First-principles data

extra O atom at an interstitial site near the amorphous HfO2/amorphous Al2O3 interface, a-HfO2, 3.2 Å from interface 2, neighbours 1 Al + 1 Hf + 1 O at q = +2, 1 Al + 2 Hf at q = -2
functional: HISS
remark: one site in one model; its depth differs with its charge; the same calculation in HSE06 missed its lab check
thermodynamic transition level ε(0/-2) relative to the valence band maximum of amorphous HfO2: 2.38 eV

O vacancy with added F near the amorphous HfO2/amorphous SiO2 interface, a-HfO2 side of interface 1, d = 2.7 Å
functional: HSE06 hybrid DFT
remark: one site in one model; a metastable level; the glass itself may hold the carrier; this method missed its lab check
thermodynamic transition level ε(+1/0) relative to the valence band maximum of amorphous HfO2: 4.85 eV